First-principles data

Q: What does r2SCAN give for trigonal ferric phosphate (remark: not the ground state)?
A: The formation energy is -2.14 eV per atom.
When it is measured, the formation enthalpy is -1267 kJ/mol (α, 298 K).

Task: estimate the r2SCAN result for Cu₄SnSiO₈ (P2/m).
Answer: density of states within about 0.4 eV of the Fermi level 0.493 states/eV per atom

Q: What does r2SCAN give for GaBSb₂ (P3m1)?
A: The bulk modulus is 70 GPa.

Task: estimate the PBE result for Ta₃Li (Pm-3n) (remark: doubtful: it includes the strain energy of another functional's geometry).
Answer: formation energy 0.44 eV per atom

Q: What does PBEsol give for ZrSiC₂ (R3m) (remark: without LO-TO splitting)?
A: The highest zone-center phonon is 763 cm⁻¹.

Q: What does PBEsol give for Hg3SeTe2 (P3m1) (-2.4% uniaxial strain along [0001])?
A: The energy relative to the unstrained cell is 3.369 meV/atom and the uniaxial stress, positive in tension is -1.301 GPa.

Task: estimate the MEAM (force field) result for AlN (Fm-3m).
Answer: elastic Debye temperature 1180 K
In the lab, AlN (P63mc) shows a Debye temperature of 1150 K (298 K).

Q: What does r2SCAN give for InAlO3 (P63/mmc) (-1.5% biaxial strain in the (0001) plane)?
A: The electron effective mass is 0.30 electron masses.

Task: estimate the PBE result for Zr₃Fe₃B (Fd-3m).
Answer: formation energy -0.22 eV per atom

Q: What does r2SCAN give for fluorite hafnium dihydride (remark: doubtful: the cell is unstable against strain in DFT)?
A: The elastic constant C11 is 74.64 GPa, the elastic constant C12 is 200.0 GPa and the elastic constant C44 is -68.14 GPa.

Q: What does PBE give for W₂Mo (I4/mmm)?
A: The volume is 15.9 Å³ per atom.

Task: estimate the PBE result for Ag₂Co₂AlGaO₆ (Pmm2) (ferromagnetic order).
Answer: magnetic moment 0.51 μB per atom

Task: estimate the GW (G₀W₀@PBE) result for tetragonal platinum(II) sulfide (sheared by +5.4% between the [110] and [001] axes).
Answer: theoretical smallest direct gap 1.296 eV
Experiment gives unstrained PtS (P42/mmc) an optical gap of 0.8 eV (300 K, direct).

Task: estimate the PBE result for Sn2Ge2STe3 (Cm) (+1% biaxial strain in the (010) plane).
Answer: longest distance from Sn to its first shell of neighbours 3.385 Å and strain normal to the (010) plane -0.494 %

Q: What does PBE give for TaWS4 (P-3m1) (-2.4% biaxial strain in the (0001) plane)?
A: The density of states within about 0.4 eV of the Fermi level is 0.321 states/eV per atom.

Q: What does MACE-MPA-0 (machine-learned potential) give for Co₅Ge₂Si₃ (C2/m) (-0.75% isotropic strain within the (001) plane)?
A: The energy relative to the unstrained cell is 0.842 meV/atom and the mean in-plane stress, positive in tension is -1.668 GPa.

Task: estimate the PBE result for TaWSi₂ (R-3m).
Answer: volume 16.5 Å³ per atom

Task: estimate the r²SCAN+D3(BJ) result for TaCl₂I₂ (Immm).
Answer: longest distance from I to its first shell of neighbours 2.902 Å

Task: estimate the PBEsol result for lanthanum gallate (LaGaO₃) (C2/m).
Answer: shear modulus (Hill average) 46.28 GPa and Young's modulus (Hill average) 123.4 GPa

Q: What does MACE-MPA-0 (machine-learned potential) give for AlInGa₂O₆ (Cm)?
A: The lowest optical phonon at the zone centre (negative if imaginary) is 77.69 cm⁻¹.

Task: estimate the PBE result for MgCdSe₂ (I-42d).
Answer: theoretical band gap 1.61 eV

Q: What does PBEsol give for B20 MnSi (P213)?
A: The lattice constant a is 4.484 Å, the density is 6.116 g/cm³, the mean distance to the nearest neighbour is 2.267 Å and the shortest distance from Mn to another atom is 2.267 Å.
Experimentally, MnSi (P213) has a = 4.559 Å (B20, polycrystal, XRD Rietveld refinement) and a density of 5.9 g/cm³ (288 K).

Q: What does PBE give for Ba2SrNb3O9 (P-3m1)?
A: The density of states within about 0.4 eV of the Fermi level is 0.257 states/eV per atom.

Task: estimate the PBEsol result for MnVAsP (P3m1).
Answer: formation energy -0.55 eV per atom